Simulation summary

Calculations on Pd substituting for Rh (site 2 of 2) in La8Rh5Ag (I-4) (1 in 10) with rev-vdW-DF2 (remark: doubtful: it includes the strain energy of another functional's geometry) yield a substitutional energy of -0.10 eV.

Calculations on the (110) TiSnS₂Se₂ surface (Imm2) (5.1 Å film) with r²SCAN yield a surface energy σ of 0.33 J/m2.

With GGA-PBEsol, we obtain for Bi substituting for Ta in Sr2TaRuO6 (Fm-3m) (1 in 4) (remark: doubtful: the cell isn't fully relaxed) a density of states N(E) averaged over approximately EF ± 0.4 eV of 0.328 states/eV per atom, a spin polarization near the Fermi level of -53.83 %, a total spin moment per cell of 5.771 Bohr magnetons and a maximum site-projected spin moment of 1.131 Bohr magnetons.

As measured, bulk MgWO4 (wolframite, P2/c) has a band gap of 4.06 eV (direct, optical absorption). Calculations on the (001) wolframite-type magnesium tungstate surface (9.9 Å film) with WC yield a calculated Eg^dir of 3.359 eV.